| compound | symmetry | system | theory | remark | substitution energy [eV] |
|---|---|---|---|---|---|
| InGaAl4As6 | P2, No. 3 | point defect Sb_{As} (next to 4 Al), 1 in 12 | SevenNet-0 (machine-learned potential) | - | 0.67 |
| SnGe2Si3N8 | Pm, No. 6 | point defect Al_{Ge} (site 1 of 2), 1 in 4 | GGA-PBEsol | - | -1.10 |
| MoSi3C4 | P3m1, No. 156 | point defect P_{C} (site 4 of 4), 1 in 16 | MACE-MPA-0 (machine-learned potential) | - | 1.78 |
| CeB6 | Pm-3m | La substituting for Ce, 1 in 4 | GGA-PBEsol | - | -0.39 |
| ordered Ge0.25Si0.75 | P-4m2, No. 115 | point defect Co_{Si} (next to 4 Si), 1 in 24 | PET-OMat-S (machine-learned potential) | - | 1.80 |
| ordered InSb0.75As0.25 | P-43m, No. 215 | point defect Hg_{In}, 1 in 16 | r²SCAN | - | 1.00 |
| Na3AgIn2 | Fd-3m, No. 227 | point defect Zn_{Ag}, 1 in 4 | GGA-PBEsol | - | 0.23 |
| Sn3N4 | I41/amd, No. 141 | point defect Sb_{Sn} (4-fold site), 1 in 12 | r²SCAN | doubtful: it includes the strain energy of another functional's geometry | 1.70 |
| ordered W0.25Mo0.75N | Fmm2, No. 42 | point defect C_{N} (next to 5 Mo and 1 W), 1 in 12 | GGA-PBEsol | - | 0.11 |
| TiPtSe2Te2 | - | Bi substituting for Te (next to 3 Ti) in a sheet, 1 in 8 | GGA-PBE | doubtful: it includes the strain energy of another functional's geometry | 0.96 |
| SnC | P63mc | N substituting for C (site 2 of 3), 1 in 24 | r²SCAN | - | -0.21 |
| TiMoAl6 | C2/m, No. 12 | vanadium substitutional on Mo, 1 in 6 | GGA-PBE | doubtful: it includes the strain energy of another functional's geometry | 0.08 |
| orthorhombic MgSiN2 | - | point defect Au_{Mg}, 1 in 8 | MACE-MPA-0+D3(BJ) (machine-learned potential) | - | 5.01 |
| SiGe | P3m1 | Sb substituting for Si (site 3 of 6), 1 in 18 | rVV10 | doubtful: it includes the strain energy of another functional's geometry | 1.14 |
| CaIn2Si2 | P2 | Sb substituting for Si (5-fold site), 1 in 12 | GGA-PBE | doubtful: it includes the strain energy of another functional's geometry | -0.60 |
| TiSi | Cmmm | Zr substituting for Ti, 1 in 16 | GGA-PBEsol | - | 0.18 |
| Ta5NbC6 | P2/m, No. 10 | point defect Mo_{Ta} (site 3 of 3), 1 in 10 | PET-OMAD-S (machine-learned potential) | - | 1.60 |
| Ta6SnPb | Pm-3, No. 200 | point defect Ge_{Pb}, 1 in 4 | GGA-PBEsol | - | -1.73 |
| tetragonal WO3 | P4/nmm, No. 129 | point defect P_{O} (next to 1 W), under -0.8% of biaxial strain in the (001) plane, 1 in 24 | DFT-LDA | - | 6.97 |
| SiPBr | Ima2, No. 46 | point defect Te_{Br}, 1 in 10 | PBE+D3(BJ) | - | 1.19 |
| 4Hc-TaSe2 | - | point defect Sb_{Se} (site 2 of 4), 1 in 24 | PBE+D3(BJ) | - | 1.87 |
| ordered W0.5Mo0.5N | P3m1, No. 156 | point defect Nb_{W} (site 2 of 2), 1 in 8 | MACE-MPA-0 (machine-learned potential) | doubtful | -1.40 |
| Na2NBr | P-6m2, No. 187 | point defect O_{N}, 1 in 8 | DFT-LDA | doubtful: it includes the strain energy of another functional's geometry | -1.78 |
| ordered Sn0.2Si0.8C | R3m, No. 160 | point defect Ga_{Sn}, 1 in 4 | GGA-PBE | doubtful | -1.31 |